DFT results

(010) ordered Ga0.2Al0.8As surface (Cm), thickness t = 8.0 Å by PBE → electron affinity 4.12 eV
(11-20) InAl2BP4 surface (P3m1), thickness t = 5.6 Å by LDA → electron affinity 4.91 eV
(001) pyrite iron diselenide surface, thickness t = 8.6 Å by PBEsol (remark: doubtful) → electron affinity 4.51 eV
(11-20) In2AlP3 surface (P3m1), thickness t = 8.2 Å by PBEsol+D3 → electron affinity 3.95 eV
Sn2BiSb3Te8 (Pm), isolated sheet, 1L by r²SCAN+rVV10 → electron affinity 4.21 eV
Sb2SeTe2 (Pm), isolated sheet, 1L by r²SCAN (remark: doubtful) → electron affinity 4.34 eV
Mg4CdO5 (Immm), (010) surface, 4.4 Å film by PBE+D3 → electron affinity 2.78 eV
CuGaBr4 (P2/m), isolated sheet, 2 ML by LDA → electron affinity 5.19 eV
Sr3As4 (Fdd2), (010) surface, 4.4 Å film by HSE06@PBE → electron affinity 2.10 eV
(11-20) InGaNSb surface (P3m1), thickness t = 3.9 Å by PBEsol → electron affinity 3.59 eV
(110) zinc-blende boron monophosphide surface, thickness t = 6.4 Å by PBEsol → electron affinity 5.21 eV
Bi5SbTe9 (Cm), isolated sheet, 2 ML by PBE0@PBE → electron affinity 4.06 eV